Calculated properties

1. monoclinic Pt3SrP (Pm), neutral P vacancy (V_P), pure-element reservoirs, 30-atom supercell: DFT-PBEsol formation energy 2.61 eV